Calculations on α-Ga2O3 (R-3c) doped with Mo on 1.56% of the Ga sites (6.5×10²⁰ cm⁻³) (periodic array of neutral dopants, at the undoped r2SCAN lattice, no spin-orbit coupling) with r²SCAN (remark: not checked against measurements) yield a Mo share of the CB edge of 0.3 % and a conduction band edge spin splitting (minority minus majority) of 0.012 eV.